Calculated properties

Task: estimate the r²SCAN+rVV10 result for RbVCl6 [R-3].
Answer: average volume per atom 24.9 Å³ per atom

Q: What does r²SCAN+rVV10 give for BaSbO3 [Fm-3m]?
A: The average volume per atom is 15.1 Å³ per atom.